First-principles data

hydrogen-passivated Si0.5Ge0.5(100)-2×1 surface with a single H bonded to every dimer atom, etch step (*Ge)2(*SiH)Ge• + Cl2(g) → (*Ge)2(*SiH)GeCl + Cl(g) (the dangling bond taking Cl from Cl2), lateral cell size: 1.22 nm²
functional: r²SCAN+rVV10
remark: not checked against measurements; one random arrangement of the alloy; other bonds change too
desorption energy of the gaseous product: 1.66 eV